Calculated properties

HSE06 gives an O–P defect pair (O_{N}–P_{N}) in GaN (gallium nitride) (remark: shallow levels aren't counted) a lowest-energy charge state throughout the bandgap of 1 e.